We ran DFT-r2SCAN on Cu on a Si site at the Σ5 (210)[001] symmetric tilt grain boundary of CaF2-type NiSi2 (Si substitutional site, 2.0 Å off the boundary plane, 1 solute/1.30 nm²) (remark: not checked against measurements) and found that its energy of the segregated solute minus that of the solute on a substitutional site in bulk NiSi2 is 0.30 eV.